First-principles data

compound; system; theory; remark; (+5/+4) charge transition level above the VBM of amorphous InGaZnO4 [eV]
defect complex of N_O and F near the interface of amorphous SiO2 on amorphous InGaZnO4; a-InGaZnO4 side of interface 1, d = 6.5 Å; DFT-HSE06; "one site in one model; one charge is only metastable; includes a wider rearrangement of the stack; an unsure charge correction; this method missed its lab check"; -1.30